First-principles data

Compound & System & Functional & Remark & Core-level Ga 2p binding-energy shift (relative to its element's mean in the defect-free film) [eV] \\
\hline
amorphous InGaZnO4 of low density (5.24 g/cm³) & Ga atom (neighbours O at 1.89, 1.89, 1.97 and 2.01 Å; H at 1.62 Å; nearest metal Zn at 2.93 Å; 1.62 Å from the defect) at interstitial H (charge -1; as H on metal; nearest metals Ga at 1.6 Å, Zn at 2.4 Å, Zn at 2.4 Å, Zn at 2.8 Å and In at 3.0 Å) & HSE06 ΔSCF on r2SCAN geometries & not checked against measurements; a learned potential made the glass; usually not the lowest form at this charge; without the cell's charged background, about 0.2 eV higher per unit of positive charge & -0.64 \\